{"formula": "Hf2SnS4Se2", "sg": "Cm", "xc": "rVV10", "formation energy from the elements [eV/atom]": -1.13}
{"formula": "Cd2ZnSe3", "sg": "#9", "xc": "MS2", "remark": "doubtful: it includes the strain energy of another functional's geometry", "formation energy from the elements [eV/atom]": -0.60}
{"formula": "MgHfPdIn", "sg": "#216", "xc": "OFR2", "formation energy from the elements [eV/atom]": -0.37}
{"formula": "MgTaPt2", "sg": "P4/mmm", "xc": "SCAN+rVV10", "formation energy from the elements [eV/atom]": -0.95}
{"formula": "MgPd2Zn", "sg": "#225", "xc": "DFT-PBEsol", "formation energy from the elements [eV/atom]": -0.64}
{"formula": "InPS3", "sg": "C2/m", "xc": "optB88-vdW", "remark": "doubtful: it includes the strain energy of another functional's geometry", "formation energy from the elements [eV/atom]": -0.29}
{"formula": "In3GaS4Te2", "sg": "#8", "xc": "revTPSS", "remark": "doubtful: it includes the strain energy of another functional's geometry", "formation energy from the elements [eV/atom]": -0.41}
{"formula": "ZnAl2S4 (zinc aluminum sulfide)", "sg": "#111", "xc": "PET-OMat-S (machine-learned potential)", "formation energy from the elements [eV/atom]": -1.01}
{"formula": "MgBe2Se3", "sg": "Cc", "xc": "DFT (r2SCAN)", "formation energy from the elements [eV/atom]": -1.07}
{"formula": "Hf2PdPt5", "sg": "#139", "xc": "hybrid DFT (HSE06)", "formation energy from the elements [eV/atom]": -1.24}
{"formula": "CsKSe", "sg": "P4/nmm", "xc": "hybrid DFT (HSE06)", "formation energy from the elements [eV/atom]": -1.18}
{"formula": "Ir2Al2Ge", "sg": "#164", "xc": "RPA@PBEsol", "remark": "doubtful: it includes the strain energy of another functional's geometry", "formation energy from the elements [eV/atom]": -0.58}
{"formula": "SrCaZn2Sn2", "sg": "#156", "xc": "DFT-PBEsol", "formation energy from the elements [eV/atom]": -0.54}
{"formula": "La2AgCuSi2", "sg": "#187", "xc": "r²SCAN+D4", "formation energy from the elements [eV/atom]": -0.63}
{"formula": "SrCa2Cd3Se6", "sg": "#5", "xc": "DFT-PBEsol", "formation energy from the elements [eV/atom]": -1.24}
{"formula": "Lu3AlN", "sg": "#221", "xc": "DFT (LDA)", "formation energy from the elements [eV/atom]": -1.09}
{"formula": "Ni4GeSi", "sg": "#123", "xc": "AM05", "formation energy from the elements [eV/atom]": -0.32}
{"formula": "Ca3MgCu2", "sg": "P4/mmm", "xc": "PET-OMat-S (machine-learned potential)", "formation energy from the elements [eV/atom]": -0.05}
{"formula": "Ge2MgS2Te", "sg": "#156", "xc": "hybrid DFT (HSE06)", "formation energy from the elements [eV/atom]": -0.46}
{"formula": "Ti2PtAl3", "sg": "Cmmm", "xc": "DFT-PBEsol", "formation energy from the elements [eV/atom]": -0.67}
{"formula": "InAl3As2Sb2", "sg": "#160", "xc": "DFT-PBEsol", "formation energy from the elements [eV/atom]": -0.21}
{"formula": "Rb3Tl2InO6", "sg": "#12", "xc": "DFT-PBEsol", "formation energy from the elements [eV/atom]": -1.22}
{"formula": "MgAg5", "sg": "F-43m", "xc": "r²SCAN-L", "formation energy from the elements [eV/atom]": 0.05}
{"formula": "SrAu2Sn", "sg": "#166", "xc": "DFT (LDA)", "formation energy from the elements [eV/atom]": -0.56}